First-principles data

non-crystalline SiCN hydrogenated to 39 at.% H (cell formula Si36N22C28H54), reaction Si-H + HF → Si-F + H2 of one molecule with one Si-H bond, single typical site, bond length 1.5 Å, target Si coordination: 1 H, 1 N, 2 C, leaving H coordination: 1 Si by r2SCAN+rVV10 (remark: this method missed its lab check on reaction energies; the glass is a bond-switching model) => reaction free energy (25 °C, 1 bar of each gas, by-product in the gas phase) -1.62 eV, reaction free energy (400 °C, 1 bar of each gas, by-product in the gas phase) -1.54 eV, reaction free energy (900 °C, 1 bar of each gas, by-product in the gas phase) -1.46 eV
Zr2Al2O7 (amorphous), reaction Zr-O + HF → Zr-F + H-O of one molecule with one Zr-O bond, for one 2.03 Å bond chosen for a low-energy transition state, attacked Zr bonded to 7 O, leaving O bonded to 1 Al and 2 Zr at 104° and 129° to that bond by r2SCAN+rVV10 (remark: this method missed its lab check on reaction energies; a learned potential made the glass; other bonds change too; the search is unsure in glasses with a metal; the molecule falls apart with no barrier; the attacked bond doesn't fully break) => G(products) − G(reactants) at 25 °C with each gas at 1 bar -0.34 eV, G(products) − G(reactants) at 400 °C with each gas at 1 bar 0.26 eV, G(products) − G(reactants) at 900 °C with each gas at 1 bar 1.05 eV